Simulation summary

LDA predicts that a neutral Zn vacancy (site 4 of 4) in Zn4S3Te in R3m (32-atom cell) has a theoretical energy gap between occupied and unoccupied states of 0.000 eV.